Calculated properties

formula; symmetry; theory; result
eta-Ta2N3; Pnma, orthorhombic; r²SCAN; "CIELAB lightness L* 66; CIELAB a* 1; b* -3; C*ab 3"
Ba2ZnRhO6; Fm-3m; r²SCAN; "abs(CQ) for O 6.46 MHz; highest O NQR frequency 1.94 MHz"
BaSrPd2As4; Amm2, orthorhombic; r²SCAN; "λ at the reflectance dip 440 nm; R at the reflectance dip 32 %"
Gd3WO6Cl3; P63/m, hexagonal; r²SCAN; "principal component of the electric field gradient at the gadolinium site -2.92 ×10²¹ V/m²; EFG asymmetry (Gd) 0.45; abs(CQ) for Gd 89.6 MHz; highest Gd NQR frequency 46.3 MHz; principal component of the electric field gradient at the tungsten site -50.6 ×10²¹ V/m²; EFG asymmetry (W) 0.00"
GdBiCr2O8; Imm2; r2SCAN+U; site-projected magnetic moment of Gd 6.87 Bohr magnetons
Rb2KAlF6; Fm-3m, cubic; r2SCAN + spin-orbit coupling; "ΔSO 0.032 eV; valence-band spin splitting 0.00 meV; linear spin-splitting coefficient for holes 0.00 eV Å; conduction band spin-splitting energy 0.00 meV; k-linear conduction-band spin-splitting coefficient 0.00 eV Å"
LiAg4Cl7; Cm; r²SCAN; "mean atoms-in-molecules (AIM) basin volume for Li 3.8 Å^3; mean atoms-in-molecules (AIM) basin volume for Ag 18.6 Å^3; mean atoms-in-molecules (AIM) basin volume for Cl 27.4 Å^3"
RbTaI6; F-43m; r2SCAN + spin-orbit coupling; "valence-band spin splitting 0.00 meV; conduction band spin-splitting energy 0.00 meV"
Nb6NiRu; I4/mmm; r²SCAN; "imaginary part of the interband dielectric function at 0.5 eV 102; imaginary part of the interband dielectric function at 0.75 eV 94; imaginary part of the interband dielectric function at 1 eV 69; imaginary part of the interband dielectric function at 1.25 eV 59; imaginary part of the interband dielectric function at 1.5 eV 50; imaginary part of the interband dielectric function at 2 eV 32"
BaHf3N4; P63/mmc; r²SCAN; enthalpy of formation -1.68 eV atom⁻¹
alpha-cobalt(II) pyrophosphate; P21/c, monoclinic; r2SCAN+U shifted to the HSE06 gap; "n∞ 1.71; ion-clamped dielectric constant 2.94; real part of the complex refractive index at 589 nm 1.73; long-wavelength birefringence 0.049; birefringence at 589 nm 0.053; Abbe number 58"
Fr2AgScF6; Fm-3m, cubic; r²SCAN; "n(Ag 4d) per atom summed over filled states 10; occupied Ag 4d band center relative to the valence band maximum -0.59 eV; n(Sc 3d) per atom summed over filled states 1.0; occupied Sc 3d band center relative to the valence band maximum -3.74 eV; n(F 2p) per atom summed over filled states 5.7; occupied F 2p band center relative to the valence band maximum -2.98 eV"
SrAcAgS3; Cmcm, orthorhombic; r2SCAN+rVV10 shifted to the HSE06 gap; "refractive index na at 589 nm 2.51; refractive index along the b axis at 589 nm 2.46; refractive index nc at 589 nm 2.46"
Ca5PoSe4; I4/m, tetragonal; r2SCAN+rVV10; valence-band separation Ev1 − Ev2 0.00 eV
Sc2BiO; P4/nmm, tetragonal; r²SCAN; "abs(CQ) for O 1.15 MHz; highest O NQR frequency 0.344 MHz"
FeIn2TeSe3; P1, triclinic; r2SCAN+rVV10 shifted to the HSE06 gap; "calculated absorption threshold measured from the band-gap energy 0.01 eV; direct optical absorption onset E_onset at 10 μm⁻¹ 2.82 eV; absorption coefficient at 589 nm from direct transitions 3.2 per μm; photovoltaic efficiency limit of a 0.5 μm film from direct optical transitions 22.2 %"
Cs3Ca2PuCl9; P-3m1; r2SCAN+rVV10; average volume per atom 32.2 Å³ per atom
Ba2LaFe3O8; P4/mmm, tetragonal; HSE; calculated smallest direct band-gap energy Eg,dir 2.68 eV
Ag3InSn2; Cmcm, orthorhombic; r²SCAN; "nearest-neighbour spacing d(Ag–Ag) 2.82 angstrom; closest Ag–In contact distance 2.85 angstrom; closest Ag–Sn contact distance 2.88 angstrom"
MgHfIn2; P4/mmm; r²SCAN; "plasma frequency 5.04 eV; RMS Fermi velocity 7.99 ×10⁵ m/s; product of electrical resistivity ρ and carrier mean free path λ 17.1 ×10⁻¹⁶ Ω m²; plasma frequency along the direction where it is lowest 4.95 eV; maximum plasma frequency 5.22 eV; ρ0λ along the best axis 16.6 ×10⁻¹⁶ Ω m²"
Eu2MgVO6; C2/m, monoclinic; r²SCAN; "n(Eu 5d) per atom summed over filled states 1.0; Eu 5d-band center vs. EF (occupied states) -4.46 eV; n(Eu 4f) per atom summed over filled states 6.5; Eu 4f-band center vs. EF (occupied states) -0.73 eV; n(V 3d) per atom summed over filled states 2.8; V 3d-band center vs. EF (occupied states) -5.43 eV"
Ba2BeH6; P-3m1; r2SCAN + spin-orbit coupling; "valence-band spin splitting 0.00 meV; linear spin-splitting coefficient for holes 0.00 eV Å; conduction band spin-splitting energy 0.00 meV; k-linear conduction-band spin-splitting coefficient 0.00 eV Å"
LaCuIn6; P4/mmm, tetragonal; r²SCAN; calculated band gap 0.00 eV
Y2CoGaC; P4/mmm, tetragonal; r²SCAN; "n(Ga 4p) per atom summed over filled states 2.4; Ga 4p-band center vs. EF (occupied states) -1.92 eV; n(C 2p) per atom summed over filled states 3.4; C 2p-band center vs. EF (occupied states) -3.57 eV"